Calculated properties

| crystal | system | functional | remark | result |
|---|---|---|---|---|
| zero-bias MIM junction of FE Hf$_{0.5}$Zr$_{0.5}$O$_{2}$(001) (Pca2_1) with Mo(110) on both sides | 8 cation planes thick, ordered alloy, bcc Mo strained to fit the film, abrupt single-domain model, polarization counted from cubic fluorite, with Ta in place of all the outermost cations and 1/2 O added for each outermost cation at its top interface, polarized toward the top interface | PBEsol with a finer k-mesh on r²SCAN+rVV10 geometries | the same calculation in HSE06 missed its lab check | electron barrier height for polarization directed away from the interface 1.41 eV; electron Schottky barrier height with polarization pointing toward the interface 1.03 eV; hole barrier Φ$_{h}$ at the interface with negative bound polarization charge 2.63 eV; p-type Schottky barrier with polarisation pointing towards the interface 3.01 eV |
| reaction cyclo[CCHCHCHCHCH]* → cyclo[CCCHCHCHCH]* + H* on Mo/N-terminated β-Mo2N(001) | - | r²SCAN+rVV10//rev-vdW-DF2 | not checked against measurements | surface reaction energy ΔE, each adsorbate in its own cell -0.04 eV |